DFT results

| Crystal | Symmetry | Functional | Result |
|---|---|---|---|
| YbRh2Ge2 | I4/mmm | DFT-r2SCAN | Vzz at the Rh nucleus -0.55 ×10²¹ V/m²; Rh-site field-gradient asymmetry parameter 0.00; Vzz at the Ge nucleus 3.78 ×10²¹ V/m²; Ge-site field-gradient asymmetry parameter 0.00; Ge quadrupolar coupling constant CQ (absolute value) 17.9 MHz; highest ν_NQR(Ge) 2.98 MHz |
| HfMoSn | I4mm, #107 | DFT-r2SCAN | modulus of rigidity (G) 86.2 GPa; Young's modulus E 218 GPa; Poisson ratio 0.27; calculated density 11.3 g/cm3; bulk modulus B 156 GPa; universal anisotropic index 0.08 |